We ran HSEsol on a (10-11)-oriented slab of MgSnP (~8 Å thick, indexed on the ordered crystal's axes) and found that its density of states within about 0.2 eV of the Fermi level is 0.354 states/eV per atom.
We ran DFT (PBEsol) on a (101)-oriented slab of Ti3Mo2Zn (film thickness ~9 Å, {310}-oriented with respect to the parent cubic axes, V in place of the outermost Ti) and found that its work function is 3.7 eV.
When the (010) surface of Mn2Co3Si (Cmmm) (11.9 Å film) is calculated with HSE06 hybrid DFT, the calculated band gap is 0.0 eV.
When ordered Cd0.25Mg0.5Hg0.25S0.75Se0.25 (Amm2) is calculated with r2SCAN meta-GGA, the mean distance from Mg to its 4 nearest neighbours is 2.480 Å.